| compound | space group | theory | result |
|---|---|---|---|
| Si2Te3 | P6_122 | r2SCAN+rVV10 | thermal-conductivity-weighted median phonon mean free path at 300 K from r2SCAN BTE calculations 15.7 nm; four-phonon scattering rate of heat-carrying phonons normalized to their total rate at 300 K (Boltzmann equation, r2SCAN functional) 17.0 % |
| Pt6AsS11 | P2/m | DFT (r2SCAN) | thermal-conductivity-weighted median phonon mean free path at 300 K from r2SCAN BTE calculations 109.7 nm; four-phonon scattering rate of heat-carrying phonons normalized to their total rate at 300 K (Boltzmann equation, r2SCAN functional) 5.0 % |
| MoSi2 | Pnma | DFT (r2SCAN) | thermal-conductivity-weighted median phonon mean free path at 300 K from r2SCAN BTE calculations 61.4 nm; four-phonon scattering rate of heat-carrying phonons normalized to their total rate at 300 K (Boltzmann equation, r2SCAN functional) 2.5 %; increase in κL from natural abundance to isotopically pure at 300 K in r2SCAN 19.4 % |
| CuFeSe2 | P-42m | DFT (r2SCAN) | thermal-conductivity-weighted median phonon mean free path at 300 K from r2SCAN BTE calculations 155.4 nm; 4-phonon to total scattering rate ratio τ_4ph⁻¹/τ_tot⁻¹ for heat-carrying modes at 300 K (r2SCAN) 14 % |
| Si8BC8P | P3m1 | r2SCAN+rVV10 | thermal-conductivity-weighted median phonon mean free path at 300 K from r2SCAN BTE calculations 485.8 nm; four-phonon scattering rate of heat-carrying phonons normalized to their total rate at 300 K (Boltzmann equation, r2SCAN functional) 1.3 % |
| VS3 | P2_1/m | r2SCAN+rVV10 | thermal-conductivity-weighted median phonon mean free path at 300 K from r2SCAN BTE calculations 28.6 nm; four-phonon scattering rate of heat-carrying phonons normalized to their total rate at 300 K (Boltzmann equation, r2SCAN functional) 13.0 %; fraction of lattice thermal conductivity κL retained in 50 nm grains at 300 K in r2SCAN with van der Waals interactions 59 % |
| Y3RuO6 | R-3 | DFT (r2SCAN) | thermal-conductivity-weighted median phonon mean free path at 300 K from r2SCAN BTE calculations 71.8 nm; four-phonon scattering rate of heat-carrying phonons normalized to their total rate at 300 K (Boltzmann equation, r2SCAN functional) 3.2 %; increase in κL from natural abundance to isotopically pure at 300 K in r2SCAN 0.2 % |
| Cu2MgCr4S8 | R-3m | DFT (r2SCAN) | thermal-conductivity-weighted median phonon mean free path at 300 K from r2SCAN BTE calculations 23.0 nm; four-phonon scattering rate of heat-carrying phonons normalized to their total rate at 300 K (Boltzmann equation, r2SCAN functional) 15.6 % |
| GaIrSe3 | P-3m1 | r2SCAN+rVV10 | thermal-conductivity-weighted median phonon mean free path at 300 K from r2SCAN BTE calculations 94.3 nm; four-phonon scattering rate of heat-carrying phonons normalized to their total rate at 300 K (Boltzmann equation, r2SCAN functional) 6.0 % |
| CaMnGe | P4/nmm | DFT (r2SCAN) | thermal-conductivity-weighted median phonon mean free path at 300 K from r2SCAN BTE calculations 21.2 nm; four-phonon scattering rate of heat-carrying phonons normalized to their total rate at 300 K (Boltzmann equation, r2SCAN functional) 9.2 % |
| ordered LiW2O4I1.5Br3.5 | P-1 | r2SCAN+rVV10 | thermal-conductivity-weighted median phonon mean free path at 300 K from r2SCAN BTE calculations 6.4 nm; average LTC at 300 K excluding isotope scattering, from r2SCAN Boltzmann transport calculations 3.13 W m⁻¹ K⁻¹; four-phonon scattering rate of heat-carrying phonons normalized to their total rate at 300 K (Boltzmann equation, r2SCAN functional) 11.0 %; max. principal κL (300 K, BTE, r2SCAN) 5.73 W m⁻¹ K⁻¹ |
| ThIrSb | Pnma | DFT (r2SCAN) | thermal-conductivity-weighted median phonon mean free path at 300 K from r2SCAN BTE calculations 15.3 nm; four-phonon scattering rate of heat-carrying phonons normalized to their total rate at 300 K (Boltzmann equation, r2SCAN functional) 11.0 % |
| MgCo2O4 | P4_122 | DFT (r2SCAN) | thermal-conductivity-weighted median phonon mean free path at 300 K from r2SCAN BTE calculations 150.3 nm; four-phonon scattering rate of heat-carrying phonons normalized to their total rate at 300 K (Boltzmann equation, r2SCAN functional) 3.7 %; r2SCAN lattice thermal conductivity to linear CTE ratio κL/α at 300 K 5.17 MW/m |
| Sc2IrO6 | P4_2/mnm | DFT (r2SCAN) | thermal-conductivity-weighted median phonon mean free path at 300 K from r2SCAN BTE calculations 66.0 nm; four-phonon scattering rate of heat-carrying phonons normalized to their total rate at 300 K (Boltzmann equation, r2SCAN functional) 4.1 %; r2SCAN lattice thermal conductivity to linear CTE ratio κL/α at 300 K 3.16 MW/m |
| Ca6FeN5 | R3c | DFT (r2SCAN) | thermal-conductivity-weighted median phonon mean free path at 300 K from r2SCAN BTE calculations 7.9 nm; four-phonon scattering rate of heat-carrying phonons normalized to their total rate at 300 K (Boltzmann equation, r2SCAN functional) 8.0 % |
| Tb4FeCr3O12 | P2_1/c | r2SCAN+rVV10 | thermal-conductivity-weighted median phonon mean free path at 300 K from r2SCAN BTE calculations 89.0 nm; four-phonon scattering rate of heat-carrying phonons normalized to their total rate at 300 K (Boltzmann equation, r2SCAN functional) 6.2 % |
| Bi2MnTe4 | R-3m | r2SCAN+rVV10 | thermal-conductivity-weighted median phonon mean free path at 300 K from r2SCAN BTE calculations 15.0 nm; four-phonon scattering rate of heat-carrying phonons normalized to their total rate at 300 K (Boltzmann equation, r2SCAN functional) 9.1 % |
| LiVS2 | C2/m | DFT (r2SCAN) | thermal-conductivity-weighted median phonon mean free path at 300 K from r2SCAN BTE calculations 16.1 nm; four-phonon scattering rate of heat-carrying phonons normalized to their total rate at 300 K (Boltzmann equation, r2SCAN functional) 12.4 % |
| Be5PtTe6 | P4_2/mmc | DFT (r2SCAN) | thermal-conductivity-weighted median phonon mean free path at 300 K from r2SCAN BTE calculations 97.4 nm; average LTC at 300 K excluding isotope scattering, from r2SCAN Boltzmann transport calculations 36.29 W m⁻¹ K⁻¹; four-phonon scattering rate of heat-carrying phonons normalized to their total rate at 300 K (Boltzmann equation, r2SCAN functional) 8.2 % |
| Mg8CuAg7Sb8 | F-43m | r2SCAN+rVV10 | thermal-conductivity-weighted median phonon mean free path at 300 K from r2SCAN BTE calculations 29.0 nm; four-phonon scattering rate of heat-carrying phonons normalized to their total rate at 300 K (Boltzmann equation, r2SCAN functional) 18.3 % |
| Ru2TiSn | P6_3/mmc | r2SCAN+rVV10 | thermal-conductivity-weighted median phonon mean free path at 300 K from r2SCAN BTE calculations 20.4 nm; four-phonon scattering rate of heat-carrying phonons normalized to their total rate at 300 K (Boltzmann equation, r2SCAN functional) 8.3 %; relative increase in κph at T = 300 K with all elements monoisotopic (r²SCAN including dispersion forces) 1.2 % |
| In2Ga3O6N | Pmma | DFT (r2SCAN) | thermal-conductivity-weighted median phonon mean free path at 300 K from r2SCAN BTE calculations 76.1 nm; average LTC at 300 K excluding isotope scattering, from r2SCAN Boltzmann transport calculations 14.89 W m⁻¹ K⁻¹; four-phonon scattering rate of heat-carrying phonons normalized to their total rate at 300 K (Boltzmann equation, r2SCAN functional) 4.3 % |
| VW6O12 | R-3 | DFT (r2SCAN) | thermal-conductivity-weighted median phonon mean free path at 300 K from r2SCAN BTE calculations 198.6 nm; four-phonon scattering rate of heat-carrying phonons normalized to their total rate at 300 K (Boltzmann equation, r2SCAN functional) 2.2 %; fraction of bulk lattice thermal conductivity retained at a grain size of 50 nm at 300 K (r2SCAN) 26 % |
| SrCa2Co3N3 | Pmmm | DFT (r2SCAN) | thermal-conductivity-weighted median phonon mean free path at 300 K from r2SCAN BTE calculations 27.5 nm; four-phonon scattering rate of heat-carrying phonons normalized to their total rate at 300 K (Boltzmann equation, r2SCAN functional) 6.3 % |
| r-BS | R-3m | r2SCAN+rVV10 | thermal-conductivity-weighted median phonon mean free path at 300 K from r2SCAN BTE calculations 265.9 nm; average LTC at 300 K excluding isotope scattering, from r2SCAN Boltzmann transport calculations 173.41 W m⁻¹ K⁻¹; four-phonon scattering rate of heat-carrying phonons normalized to their total rate at 300 K (Boltzmann equation, r2SCAN functional) 2.2 % |
| PbPtSe3 | P2_1/m | r2SCAN+rVV10 | thermal-conductivity-weighted median phonon mean free path at 300 K from r2SCAN BTE calculations 24.1 nm; four-phonon scattering rate of heat-carrying phonons normalized to their total rate at 300 K (Boltzmann equation, r2SCAN functional) 8.2 % |
| MoTe2 | Pmn2_1 | r2SCAN+rVV10 | thermal-conductivity-weighted median phonon mean free path at 300 K from r2SCAN BTE calculations 59.6 nm; four-phonon scattering rate of heat-carrying phonons normalized to their total rate at 300 K (Boltzmann equation, r2SCAN functional) 2.3 % |
| Ca5Pb3Zr8O24 | Pmc2_1 | DFT (r2SCAN) | thermal-conductivity-weighted median phonon mean free path at 300 K from r2SCAN BTE calculations 2.2 nm; average LTC at 300 K excluding isotope scattering, from r2SCAN Boltzmann transport calculations 1.37 W m⁻¹ K⁻¹; four-phonon scattering rate of heat-carrying phonons normalized to their total rate at 300 K (Boltzmann equation, r2SCAN functional) 20.7 % |
| Li2ScMgSnSb | P3m1 | DFT (r2SCAN) | thermal-conductivity-weighted median phonon mean free path at 300 K from r2SCAN BTE calculations 20.4 nm; four-phonon scattering rate of heat-carrying phonons normalized to their total rate at 300 K (Boltzmann equation, r2SCAN functional) 8.8 %; fraction of bulk lattice thermal conductivity retained at a grain size of 50 nm at 300 K (r2SCAN) 68 % |
| KNa8V3O3S9 | Cc | DFT (r2SCAN) | thermal-conductivity-weighted median phonon mean free path at 300 K from r2SCAN BTE calculations 10.6 nm; four-phonon scattering rate of heat-carrying phonons normalized to their total rate at 300 K (Boltzmann equation, r2SCAN functional) 24.7 % |
| ZrSn2Se4 | R-3m | r2SCAN+rVV10 | thermal-conductivity-weighted median phonon mean free path at 300 K from r2SCAN BTE calculations 23.1 nm; four-phonon scattering rate of heat-carrying phonons normalized to their total rate at 300 K (Boltzmann equation, r2SCAN functional) 12.4 % |
| Y4Mg3In14Sn3N24 | Cm | DFT (r2SCAN) | thermal-conductivity-weighted median phonon mean free path at 300 K from r2SCAN BTE calculations 164.4 nm; average LTC at 300 K excluding isotope scattering, from r2SCAN Boltzmann transport calculations 18.36 W m⁻¹ K⁻¹; four-phonon scattering rate of heat-carrying phonons normalized to their total rate at 300 K (Boltzmann equation, r2SCAN functional) 5.0 % |